First-principles data

When Ti-doped Mo(100) (one substitutional dopant, site 3.0 Å below the surface) is calculated with rev-vdW-DF2 (remark: this method missed its lab check on pure metals), the Ti-for-Mo substitution energy vs. solid titanium and molybdenum is -0.90 eV and the segregation energy ΔE_seg referenced to a like site 4.6 Å beneath the surface (negative values favour this site) is -0.33 eV.
When Ga-doped Ir(100) (one substitutional dopant, site 3.8 Å below the surface) is calculated with rev-vdW-DF2 (remark: this method missed its lab check on pure metals; the real surface reconstructs, unlike this one), the ΔE for host + GaH3(g) → host with Ga in place of one Ir + 3/2 H2(g) + Ir(s) is -1.67 eV.
We ran r2SCAN+rVV10 on rescaled rev-vdW-DF2 geometries on substitutional Ti at the Mo site 1.2 Å below the Si-terminated (10-11) surface of hexagonal MoSi2 (remark: the same calculation in rev-vdW-DF2 missed its lab check on pure metals) and found that its Ti-for-Mo substitution energy vs. solid titanium and molybdenum is -0.20 eV and its segregation energy ΔE_seg referenced to a like site 4.6 Å beneath the surface (negative values favour this site) is 0.07 eV.
When substitutional Ti at the Ni site 0.1 Å below the Ni/Si-terminated NiSi(010) surface (axes b < a < c, Ti relaxes off the site) is calculated with RPBE on rescaled rev-vdW-DF2 geometries (remark: the same calculation in rev-vdW-DF2 missed its lab check on pure metals), the Ti-on-Ni substitutional formation energy E_form with chemical potentials from the elemental solids (Ni ferromagnetic) is 0.20 eV and the segregation energy ΔE_seg referenced to a like site 5.0 Å beneath the surface (negative values favour this site) is -1.10 eV.
We ran PBEsol on r2SCAN geometries on Zr-site Mo in amorphous Cu50Zr50 (mean over sites) (remark: not checked against measurements; a learned potential made the glass; only 1 site gave a value) and found that its formation energy of the substitutional atom, bulk Mo and Zr references is 0.99 eV.
We ran RPBE on r2SCAN geometries on Ti-site Y in amorphous Ti42C17N41 (mean over sites) (remark: not checked against measurements; a learned potential made the glass) and found that its formation energy of the substitutional atom, bulk Y and Ti references is 1.18 eV.
We ran RPBE on rescaled rev-vdW-DF2 geometries on Br substituting for one Al atom in the top layer of Al/Ru-terminated RuAl(110) (Br relaxes off the site) (remark: the same calculation in rev-vdW-DF2 missed its lab check on pure metals) and found that its energy to replace one aluminum atom with bromine, referred to gaseous HBr less half a molecule of H2 and to solid aluminum is 1.48 eV and its segregation energy ΔE_seg referenced to a like site 4.2 Å beneath the surface (negative values favour this site) is -3.54 eV.
We ran RPBE on rescaled rev-vdW-DF2 geometries on Ta replacing one Si atom at a depth of 0.6 Å in Ni-terminated δ-Ni2Si(100) (axes b < a < c) (remark: the same calculation in rev-vdW-DF2 missed its lab check on pure metals; the clean slab may be magnetic) and found that its Ta-for-Si substitution energy vs. solid tantalum and silicon is 1.65 eV.
We ran rev-vdW-DF2 on S substituting for one Ir atom at a depth of 2.3 Å in Al/Ir-terminated IrAl(110) (S relaxes off the site) (remark: this method missed its lab check on pure metals; metastable, as the impurity lies over 1 eV lower away from the site) and found that its substitution energy ΔE_sub (S reservoir: H2S gas minus H2, Ir reservoir: solid Ir) is 2.47 eV and its segregation energy ΔE_seg referenced to a like site 4.4 Å beneath the surface (negative values favour this site) is -1.05 eV.
We ran r2SCAN+rVV10 on rescaled rev-vdW-DF2 geometries on Mg-doped Nb(110) (one substitutional dopant, site 4.6 Å below the surface) (remark: the same calculation in rev-vdW-DF2 missed its lab check on pure metals) and found that its Mg-for-Nb substitution energy vs. solid magnesium and niobium is 0.83 eV.
When W in place of one Sc atom 2.6 Å below the Al/Sc-terminated Al3Sc(111) surface is calculated with BEEF-vdW on rescaled rev-vdW-DF2 geometries (remark: the same calculation in rev-vdW-DF2 missed its lab check on pure metals), the W-for-Sc substitution energy vs. solid tungsten and scandium is 1.51 eV and the segregation energy ΔE_seg referenced to a like site 4.9 Å beneath the surface (negative values favour this site) is -0.41 eV.
We ran r2SCAN meta-GGA on In on Ta's site in amorphous Ta50Si20N30 (mean over sites) (remark: not checked against measurements; a learned potential made the glass) and found that its formation energy of the substitutional atom, bulk In and Ta references is 2.37 eV.